orthorhombic AgCu3Ru2 [Amm2], +1.5% [001] uniaxial strain by r²SCAN => average volume per atom 13 Å³ per atom
GeP4S7 [P-3m1] by r2SCAN+rVV10 => average volume per atom 18 Å³ per atom